r²SCAN gives EuNiO3 (Pnma) a calculated electronic band gap of 0.00 eV.